| Formula | Case | Theory | Remark | Result |
|---|---|---|---|---|
| atomic Cl adsorbed on Si-terminated NiSi2(111) | - | rev-vdW-DF2 | - | shortest bond from adsorbate Cl to surface Si 2.10 Å |
| atomic Cl adsorbed on Si-terminated CoSi2(111) precovered with 2.0 Co(Cp) per nm² | simulation cell of 1.49 nm² in the surface plane | rev-vdW-DF2 | - | shortest bond from adsorbate Cl to surface Si 2.21 Å |
| atomic Cl adsorbed on Si-terminated tetragonal MoSi2(112) precovered with 4.0 N(CH3)2 per nm² | simulation cell of 1.24 nm² in the surface plane | rev-vdW-DF2 | - | shortest bond from adsorbate Cl to surface Si 2.16 Å |
| CH3Cl adsorbed on Si-terminated IrSi(011) (axes b < a < c) | - | rev-vdW-DF2 | - | shortest bond from adsorbate Cl to surface Si 2.59 Å; longest C-H bond length within the adsorbate 1.10 Å; C-Cl bond length within the adsorbate 1.81 Å |
| TiCpCl3 adsorbed on Si-terminated C49-TiSi2(021) (axes a < c < b) | - | rev-vdW-DF2 | - | shortest bond from adsorbate Cl to surface Si 2.39 Å; shortest bond from adsorbate Cl to surface Ti 2.67 Å; longest Ti-C bond length within the adsorbate 2.40 Å; longest C-C bond length within the adsorbate 1.43 Å; longest Ti-Cl bond length within the adsorbate 2.44 Å |
| Cl$_2$ adsorbed on clean Si(100)-(2×2), primitive cell, buckled dimers | coverage 0.85 per nm², reacted: split into 2 × Cl (on Si), 1 Cl-Cl bond opened | r²SCAN+rVV10 | - | shortest bond from adsorbate Cl to surface Si 2.07 Å |
| AlMe2Cl adsorbed on bare β-Si3N4(0001) | intact molecule, surface coverage 0.67 nm^-2 | r²SCAN+rVV10 | the surface is metastable, as it has a lower form; at best metastable, as a reacted form is lower in r2SCAN+rVV10 | shortest bond from adsorbate Cl to surface Si 2.19 Å; shortest bond from adsorbate C to surface Si 1.91 Å; shortest bond from adsorbate Al to surface N 1.79 Å; largest change in Al-Cl bond length on adsorption 0.291 Å; largest change in Al-C bond length on adsorption 0.280 Å; largest change in C-H bond length on adsorption 0.018 Å |